DFT results

## TiNiPtZn (space group I-4m2, no. 119)
r2SCAN meta-GGA results
remark: metallic, and in good metals electrons carry most of the heat
ratio of bulk to shear moduli (K/G): 2.92
speed of sound (longitudinal): 5.01 km s⁻¹
shear wave velocity: 2.43 km s⁻¹
average sound velocity: 2.73 km s⁻¹
Debye temperature TD: 341 K
κL,min: 0.97 W m⁻¹ K⁻¹

## NaTiO2 (space group C2/m)
r2SCAN+U results
ratio of bulk to shear moduli (K/G): 1.66
speed of sound (longitudinal): 7.29 km s⁻¹
shear wave velocity: 4.21 km s⁻¹
average sound velocity: 4.68 km s⁻¹
Debye temperature TD: 625 K
κL,min: 1.8 W m⁻¹ K⁻¹

## Ca2Fe2Si5O14(OH) (space group P-1)
r2SCAN+U results
ratio of bulk to shear moduli (K/G): 1.87
speed of sound (longitudinal): 7.16 km s⁻¹
shear wave velocity: 4.00 km s⁻¹
average sound velocity: 4.46 km s⁻¹
Debye temperature TD: 592 K
κL,min: 1.7 W m⁻¹ K⁻¹

## Ba₂SrSbN (space group P4/mmm, no. 123)
r2SCAN+rVV10 results
ratio of bulk to shear moduli (K/G): 1.38
speed of sound (longitudinal): 4.10 km s⁻¹
shear wave velocity: 2.49 km s⁻¹
average sound velocity: 2.75 km s⁻¹
Debye temperature TD: 260 K
κL,min: 0.51 W m⁻¹ K⁻¹

## BaIn2Te4 (space group P4/nbm)
r2SCAN+rVV10 results
ratio of bulk to shear moduli (K/G): 1.71
speed of sound (longitudinal): 2.78 km s⁻¹
shear wave velocity: 1.59 km s⁻¹
average sound velocity: 1.77 km s⁻¹
Debye temperature TD: 158 K
κL,min: 0.30 W m⁻¹ K⁻¹

## Sr₂Co₂O₅ (space group Cm, no. 8)
r2SCAN+U results
ratio of bulk to shear moduli (K/G): 2.16
speed of sound (longitudinal): 5.04 km s⁻¹
shear wave velocity: 2.70 km s⁻¹
average sound velocity: 3.01 km s⁻¹
Debye temperature TD: 373 K
κL,min: 1.0 W m⁻¹ K⁻¹

## Ti2MnGe2 (space group P4/mbm)
r2SCAN meta-GGA results
remark: metallic, and in good metals electrons carry most of the heat
ratio of bulk to shear moduli (K/G): 1.44
speed of sound (longitudinal): 6.11 km s⁻¹
shear wave velocity: 3.67 km s⁻¹
average sound velocity: 4.06 km s⁻¹
Debye temperature TD: 484 K
κL,min: 1.2 W m⁻¹ K⁻¹

## Mg₂PdPt₉ (space group P4/mmm, no. 123)
r2SCAN meta-GGA results
remark: metallic, and in good metals electrons carry most of the heat
ratio of bulk to shear moduli (K/G): 2.65
speed of sound (longitudinal): 4.37 km s⁻¹
shear wave velocity: 2.19 km s⁻¹
average sound velocity: 2.45 km s⁻¹
Debye temperature TD: 295 K
κL,min: 0.79 W m⁻¹ K⁻¹

## La₂Ni₄AsP₃ (space group P-4m2, no. 115)
r2SCAN meta-GGA results
remark: metallic, and in good metals electrons carry most of the heat
ratio of bulk to shear moduli (K/G): 1.89
speed of sound (longitudinal): 5.69 km s⁻¹
shear wave velocity: 3.17 km s⁻¹
average sound velocity: 3.53 km s⁻¹
Debye temperature TD: 418 K
κL,min: 1.1 W m⁻¹ K⁻¹

## NbFe₄Pd (space group F-43m, no. 216)
r2SCAN meta-GGA results
remark: metallic, and in good metals electrons carry most of the heat
ratio of bulk to shear moduli (K/G): 2.02
speed of sound (longitudinal): 5.85 km s⁻¹
shear wave velocity: 3.20 km s⁻¹
average sound velocity: 3.56 km s⁻¹
Debye temperature TD: 449 K
κL,min: 1.2 W m⁻¹ K⁻¹

## Gd₃CCl₃ (space group I4₁32, no. 214)
r2SCAN meta-GGA results
remark: metallic, and in good metals electrons carry most of the heat
ratio of bulk to shear moduli (K/G): 1.52
speed of sound (longitudinal): 3.98 km s⁻¹
shear wave velocity: 2.36 km s⁻¹
average sound velocity: 2.61 km s⁻¹
Debye temperature TD: 276 K
κL,min: 0.61 W m⁻¹ K⁻¹

## Zr₄PdPt₃ (space group Pm, no. 6)
r2SCAN meta-GGA results
remark: metallic, and in good metals electrons carry most of the heat
ratio of bulk to shear moduli (K/G): 3.64
speed of sound (longitudinal): 4.49 km s⁻¹
shear wave velocity: 2.01 km s⁻¹
average sound velocity: 2.27 km s⁻¹
Debye temperature TD: 253 K
κL,min: 0.66 W m⁻¹ K⁻¹

## SrSc₂Se₄ (space group Pnma, no. 62)
r2SCAN+rVV10 results
ratio of bulk to shear moduli (K/G): 1.78
speed of sound (longitudinal): 4.89 km s⁻¹
shear wave velocity: 2.77 km s⁻¹
average sound velocity: 3.08 km s⁻¹
Debye temperature TD: 316 K
κL,min: 0.69 W m⁻¹ K⁻¹

## In3GaBi4 (space group P-43m)
r2SCAN+rVV10 results
remark: metallic, and in good metals electrons carry most of the heat
ratio of bulk to shear moduli (K/G): 2.94
speed of sound (longitudinal): 2.06 km s⁻¹
shear wave velocity: 0.99 km s⁻¹
average sound velocity: 1.12 km s⁻¹
Debye temperature TD: 104 K
κL,min: 0.22 W m⁻¹ K⁻¹

## Hf₂NbGa₂ (space group P4/mbm, no. 127)
r2SCAN meta-GGA results
remark: metallic, and in good metals electrons carry most of the heat
ratio of bulk to shear moduli (K/G): 1.50
speed of sound (longitudinal): 4.90 km s⁻¹
shear wave velocity: 2.91 km s⁻¹
average sound velocity: 3.22 km s⁻¹
Debye temperature TD: 364 K
κL,min: 0.86 W m⁻¹ K⁻¹

## Ca₃Rh₄Ga₄ (space group I-43m, no. 217)
r2SCAN meta-GGA results
remark: metallic, and in good metals electrons carry most of the heat
ratio of bulk to shear moduli (K/G): 2.76
speed of sound (longitudinal): 4.94 km s⁻¹
shear wave velocity: 2.44 km s⁻¹
average sound velocity: 2.74 km s⁻¹
Debye temperature TD: 301 K
κL,min: 0.75 W m⁻¹ K⁻¹

## MnRh₄Zn₂Ge (space group P4/mmm, no. 123)
r2SCAN meta-GGA results
remark: metallic, and in good metals electrons carry most of the heat
ratio of bulk to shear moduli (K/G): 2.30
speed of sound (longitudinal): 5.50 km s⁻¹
shear wave velocity: 2.89 km s⁻¹
average sound velocity: 3.23 km s⁻¹
Debye temperature TD: 404 K
κL,min: 1.1 W m⁻¹ K⁻¹

## NaBaRhH6 (space group F-43m)
r2SCAN meta-GGA results
ratio of bulk to shear moduli (K/G): 2.23
speed of sound (longitudinal): 3.82 km s⁻¹
shear wave velocity: 2.02 km s⁻¹
average sound velocity: 2.26 km s⁻¹
Debye temperature TD: 286 K
κL,min: 0.79 W m⁻¹ K⁻¹

## BaRuIrB₂ (space group I-4m2, no. 119)
r2SCAN meta-GGA results
remark: metallic, and in good metals electrons carry most of the heat
ratio of bulk to shear moduli (K/G): 2.08
speed of sound (longitudinal): 4.36 km s⁻¹
shear wave velocity: 2.36 km s⁻¹
average sound velocity: 2.63 km s⁻¹
Debye temperature TD: 299 K
κL,min: 0.74 W m⁻¹ K⁻¹

## MgSnBi₂ (space group I-42d, no. 122)
r2SCAN+rVV10 results
remark: metallic, and in good metals electrons carry most of the heat
ratio of bulk to shear moduli (K/G): 2.66
speed of sound (longitudinal): 2.92 km s⁻¹
shear wave velocity: 1.46 km s⁻¹
average sound velocity: 1.64 km s⁻¹
Debye temperature TD: 146 K
κL,min: 0.29 W m⁻¹ K⁻¹

## Tb₂Cr₂C₃ (space group C2/m, no. 12)
r2SCAN meta-GGA results
remark: metallic, and in good metals electrons carry most of the heat
ratio of bulk to shear moduli (K/G): 2.07
speed of sound (longitudinal): 5.63 km s⁻¹
shear wave velocity: 3.05 km s⁻¹
average sound velocity: 3.40 km s⁻¹
Debye temperature TD: 425 K
κL,min: 1.1 W m⁻¹ K⁻¹

## Ba5Zn (space group C2/m)
r2SCAN meta-GGA results
remark: metallic, and in good metals electrons carry most of the heat
ratio of bulk to shear moduli (K/G): 1.45
speed of sound (longitudinal): 2.27 km s⁻¹
shear wave velocity: 1.36 km s⁻¹
average sound velocity: 1.50 km s⁻¹
Debye temperature TD: 118 K
κL,min: 0.19 W m⁻¹ K⁻¹

## LaYSn (space group I4/mmm, no. 139)
r2SCAN meta-GGA results
remark: metallic, and in good metals electrons carry most of the heat
ratio of bulk to shear moduli (K/G): 1.70
speed of sound (longitudinal): 4.02 km s⁻¹
shear wave velocity: 2.31 km s⁻¹
average sound velocity: 2.57 km s⁻¹
Debye temperature TD: 239 K
κL,min: 0.47 W m⁻¹ K⁻¹

## La₃BiSb₂ (space group Immm, no. 71)
r2SCAN+rVV10 results
remark: metallic, and in good metals electrons carry most of the heat
ratio of bulk to shear moduli (K/G): 1.72
speed of sound (longitudinal): 3.81 km s⁻¹
shear wave velocity: 2.18 km s⁻¹
average sound velocity: 2.43 km s⁻¹
Debye temperature TD: 220 K
κL,min: 0.42 W m⁻¹ K⁻¹

## V₄WS₈ (space group P6₃/mmc, no. 194)
r2SCAN meta-GGA results
ratio of bulk to shear moduli (K/G): 1.24
speed of sound (longitudinal): 5.95 km s⁻¹
shear wave velocity: 3.71 km s⁻¹
average sound velocity: 4.08 km s⁻¹
Debye temperature TD: 478 K
κL,min: 1.1 W m⁻¹ K⁻¹

## TaRuPdPt (space group Pmmm, no. 47)
r2SCAN meta-GGA results
remark: metallic, and in good metals electrons carry most of the heat
ratio of bulk to shear moduli (K/G): 1.98
speed of sound (longitudinal): 5.34 km s⁻¹
shear wave velocity: 2.94 km s⁻¹
average sound velocity: 3.27 km s⁻¹
Debye temperature TD: 395 K
κL,min: 1.0 W m⁻¹ K⁻¹

## SrLaPd₂P₂ (space group P6₃/mmc, no. 194)
r2SCAN meta-GGA results
remark: metallic, and in good metals electrons carry most of the heat
ratio of bulk to shear moduli (K/G): 2.17
speed of sound (longitudinal): 4.79 km s⁻¹
shear wave velocity: 2.56 km s⁻¹
average sound velocity: 2.86 km s⁻¹
Debye temperature TD: 306 K
κL,min: 0.71 W m⁻¹ K⁻¹

## KTlF4 (space group P31)
r2SCAN meta-GGA results
ratio of bulk to shear moduli (K/G): 2.57
speed of sound (longitudinal): 3.89 km s⁻¹
shear wave velocity: 1.97 km s⁻¹
average sound velocity: 2.21 km s⁻¹
Debye temperature TD: 261 K
κL,min: 0.69 W m⁻¹ K⁻¹

## SrMgCu₄ (space group F-43m, no. 216)
r2SCAN meta-GGA results
remark: metallic, and in good metals electrons carry most of the heat
ratio of bulk to shear moduli (K/G): 3.49
speed of sound (longitudinal): 4.09 km s⁻¹
shear wave velocity: 1.86 km s⁻¹
average sound velocity: 2.10 km s⁻¹
Debye temperature TD: 245 K
κL,min: 0.67 W m⁻¹ K⁻¹

## PtS2Cl2 (space group C2/m)
r2SCAN+rVV10 results
ratio of bulk to shear moduli (K/G): 1.62
speed of sound (longitudinal): 3.71 km s⁻¹
shear wave velocity: 2.16 km s⁻¹
average sound velocity: 2.40 km s⁻¹
Debye temperature TD: 260 K
κL,min: 0.59 W m⁻¹ K⁻¹

## Nd₂B₈O₁₅ (space group P2/c, no. 13)
r2SCAN meta-GGA results
ratio of bulk to shear moduli (K/G): 1.56
speed of sound (longitudinal): 8.68 km s⁻¹
shear wave velocity: 5.10 km s⁻¹
average sound velocity: 5.65 km s⁻¹
Debye temperature TD: 824 K
κL,min: 2.5 W m⁻¹ K⁻¹

## Cu₂PtO₄ (space group C2/m, no. 12)
r2SCAN meta-GGA results
ratio of bulk to shear moduli (K/G): 3.21
speed of sound (longitudinal): 4.46 km s⁻¹
shear wave velocity: 2.09 km s⁻¹
average sound velocity: 2.35 km s⁻¹
Debye temperature TD: 314 K
κL,min: 0.97 W m⁻¹ K⁻¹